Calculated properties

| crystal | symmetry | case | theory | remark | result | observed |
|---|---|---|---|---|---|---|
| Si3C | Imm2 | -4.5% biaxial strain in the (001) plane | vdW-DF3-opt2 | - | V/N 14 Å³/atom | - |
| GeBi4Te7 | P-3m1 | - | B3PW91 | - | calculated smallest valence-to-conduction band gap at the same k-point 1.354 eV | band gap 0.22 eV (0 K) |
| CeOsSi3 | I4mm | - | optPBE-vdW | - | E_f -0.6 eV per atom | - |
| yttrium rhodium telluride (YRhTe) | F-43m | -0.8% biaxial strain in the (111) plane | mBJ | - | calculated E_gap 0.8 eV | - |
| 1T-tin disulfide | - | +1.6% uniaxial strain along [11-20] | rev-vdW-DF2 | - | V/N 23 Å³/atom | - |
| ScSbO3 | C2/m | - | PBEsol | - | static k value 47 | - |
| Zr-Pt-Ag compound ZrPt2Ag | I4/mmm | - | HSE06 | - | E_f -0.9 eV per atom | - |
| ordered InP0.25As0.5Sb0.25 | R3m | - | PBEsol | - | E_f -0.1 eV per atom | - |
| AlSiO3 | P-31m | - | r²SCAN | doubtful | effective mass of electrons 2.42 m_0 | - |
| rhenium gallium silicide (ReGaSi) | P4/nmm | - | PET-OMat-S (machine-learned potential) | - | V/N 14 Å³/atom | - |
| CsKScInCl6 | R3 | - | optB88-vdW | - | E_f -2.2 eV per atom | - |
| KZn2Cd2As3 | R-3m | - | mBEEF | - | E_f -0.3 eV per atom | - |
| ordered In0.2Ga0.8Sb | R3m | +2.4% biaxial strain in the (0001) plane, other dimensions held | r²SCAN | - | nearest-neighbor distance averaged over all atoms 2.696 angstrom; d_min(Ga–first shell) 2.672 angstrom; d_max from Ga to its first coordination shell 2.732 angstrom | - |
| indium vanadate-III | - | -0.75% biaxial strain in the (100) plane | r²SCAN | - | lowest optical-branch frequency at the BZ center (negative for an imaginary mode) 106.9 cm^-1; orientationally averaged electronic relative permittivity ε_r,∞ 3.881; orientationally averaged refractive index in the long-wavelength limit 1.970 | - |
| scandium copper selenide (ScCuSe2) | P-421m | - | r²SCAN | - | effective mass of electrons 0.50 m_0 | - |
| hafnium tantalum fluoride (HfTaF6) | Fm-3m | - | SCAN+rVV10 | doubtful: a missing or small moment may come from starting with too little spin, or none | electronic density of states near the Fermi level (within about 0.2 eV) 1.052 states/eV per atom | - |